Task: estimate the GGA-PBE result for Te2MoO9 in P-3m1 (under 9 GPa pressure) (remark: doubtful).
Answer: direction-averaged hole mass mh (harmonic mean) 1.297 mₑ

Task: estimate the rev-vdW-DF2 result for Pb3ZrHf2O9 in P4mm.
Answer: direction-averaged hole mass mh (harmonic mean) 0.599 mₑ

Q: What does vdW-DF give for Ga4Te2SeS in Cm?
A: The direction-averaged hole mass mh (harmonic mean) is 0.274 mₑ.

Task: estimate the LDA result for AsPN2Cl4 in Cm.
Answer: direction-averaged hole mass mh (harmonic mean) 2.778 mₑ

Task: estimate the LDA result for GeSiN2O in Cc (remark: doubtful).
Answer: direction-averaged hole mass mh (harmonic mean) 4.778 mₑ

Q: What does GGA-PBE give for Li2TaNbSe6 in R3?
A: The direction-averaged hole mass mh (harmonic mean) is 0.462 mₑ.

Q: What does LDA+U give for Ba3SnTi2O9 in Cmmm?
A: The direction-averaged hole mass mh (harmonic mean) is 1.110 mₑ.

Task: estimate the WC result for AgCuS in Pnma (+1.5% [010] uniaxial strain).
Answer: direction-averaged hole mass mh (harmonic mean) 0.713 mₑ

Q: What does r²SCAN give for Ba3SrHf2O8 in Amm2 (remark: doubtful)?
A: The direction-averaged hole mass mh (harmonic mean) is 1.837 mₑ.

Q: What does LDA give for ScPtSb in F-43m (constrained to the ScNiSb lattice)?
A: The direction-averaged hole mass mh (harmonic mean) is 0.304 mₑ.

Task: estimate the optB88-vdW result for MoWS4 in P-6m2 (+1.6% biaxial strain in the (0001) plane).
Answer: direction-averaged hole mass mh (harmonic mean) 0.668 mₑ

Task: estimate the GGA-PBEsol result for Mg2ZrTiO6 in I4mm (remark: doubtful).
Answer: direction-averaged hole mass mh (harmonic mean) 1.408 mₑ

Task: estimate the LDA result for 3C-GeC (-2.25% (110) biaxial strain, out-of-plane dimension fixed).
Answer: direction-averaged hole mass mh (harmonic mean) 0.368 mₑ, strain energy per atom 21.69 meV atom⁻¹ and average of the two in-plane principal stresses (tension taken as positive) -12.95 GPa

Q: What does r²SCAN give for HfGeSiO6 in P2 (remark: doubtful)?
A: The direction-averaged hole mass mh (harmonic mean) is 2.577 mₑ.

Q: What does GGA-PBE give for ZnSnO3 in C2/m (+2% [010] uniaxial strain) (remark: doubtful)?
A: The direction-averaged hole mass mh (harmonic mean) is 2.886 mₑ.

Task: estimate the GGA-PBE result for KBiTi2O6 in Fm-3m (under 2 GPa pressure) (remark: doubtful).
Answer: direction-averaged hole mass mh (harmonic mean) 1.428 mₑ

Q: What does GGA-PBE give for YAlN2 in R3m?
A: The direction-averaged hole mass mh (harmonic mean) is 2.426 mₑ, the arithmetic mean of the Voigt and Reuss shear moduli is 22.83 GPa, the Hill-averaged Young's modulus is 64.68 GPa, the c11 is 197.4 GPa and the c12 is 80.49 GPa.

Task: estimate the GLLB-SC result for Sb2Se3 in Pnma (uniaxial strain ∥ [010]: +1.5%, transverse dimensions constant).
Answer: direction-averaged hole mass mh (harmonic mean) 0.488 mₑ

Task: estimate the GGA-PBE result for m-Li2ZrO3 (-3% biaxial strain parallel to (001)) (remark: doubtful).
Answer: direction-averaged hole mass mh (harmonic mean) 1.283 mₑ

Q: What does GGA-PBE give for a free-standing 2D crystal of Sn2GeSe6 (biaxially strained in plane by +3%)?
A: The direction-averaged hole mass mh (harmonic mean) is 0.361 mₑ, the strain energy per atom is 17.60 meV atom⁻¹ and the average in-plane stress σ2D (+ tensile, − compressive) is 2.074 N/m.

Task: estimate the PBE+D3 result for matlockite-type BaFI (remark: doubtful).
Answer: direction-averaged hole mass mh (harmonic mean) 0.923 mₑ

Task: estimate the GGA-PBEsol result for Cd3Mg3P4 in P-42m (remark: doubtful: the gap is so narrow that the bands may be inverted).
Answer: direction-averaged hole mass mh (harmonic mean) 0.117 mₑ

Task: estimate the rev-vdW-DF2 result for CdSnO2 in P4/nmm (under 1 GPa pressure).
Answer: direction-averaged hole mass mh (harmonic mean) 0.771 mₑ

Q: What does PBE+D4 give for a free-standing 2D crystal of Bi2Te2S (biaxially strained in plane by +1%)?
A: The direction-averaged hole mass mh (harmonic mean) is 0.346 mₑ, the strain energy per atom is 1.499 meV atom⁻¹ and the average in-plane stress σ2D (+ tensile, − compressive) is 0.811 N/m.

Q: What does GFN1-xTB (tight binding) give for B2NP in P-6m2 (under 2 GPa pressure) (remark: doubtful)?
A: The direction-averaged hole mass mh (harmonic mean) is 0.206 mₑ.

Task: estimate the GGA-PBE result for Ba3HfTi2O9 in Pmm2 (+1.6% uniaxial strain along [010], other dimensions held) (remark: doubtful).
Answer: direction-averaged hole mass mh (harmonic mean) 1.335 mₑ

Task: estimate the GGA-PBE result for InGa4AlN6 in Cm.
Answer: direction-averaged hole mass mh (harmonic mean) 0.431 mₑ, arithmetic mean of the Voigt and Reuss shear moduli 94.50 GPa, Hill-averaged Young's modulus 238.2 GPa, Poisson's ratio from the Hill-averaged bulk and shear moduli 0.261 and Vickers hardness (empirical model) 14.27 GPa

Q: What does GGA-PBE give for Zn2SeTe in P3m1 (-1% biaxial strain parallel to (10-10))?
A: The direction-averaged hole mass mh (harmonic mean) is 0.203 mₑ, the strain energy per atom is 1.684 meV atom⁻¹ and the average of the two in-plane principal stresses (tension taken as positive) is -0.940 GPa.

Q: What does GGA-PBE give for HfSn3O8 in Pmmm (under 1.5 GPa pressure) (remark: doubtful)?
A: The direction-averaged hole mass mh (harmonic mean) is 1.780 mₑ.

Q: What does GGA-PBE give for a free-standing 2D crystal of InTe (biaxially strained in plane by +1%)?
A: The direction-averaged hole mass mh (harmonic mean) is 2.457 mₑ, the strain energy per atom is 1.096 meV atom⁻¹ and the average in-plane stress σ2D (+ tensile, − compressive) is 0.496 N/m.

Q: What does PBE+D3(BJ) give for InGa3S4 in P3m1?
A: The direction-averaged hole mass mh (harmonic mean) is 0.385 mₑ.

Q: What does r²SCAN give for MgZn4O5 in Imm2 (+1.2% [010] uniaxial strain) (remark: doubtful)?
A: The direction-averaged hole mass mh (harmonic mean) is 0.721 mₑ.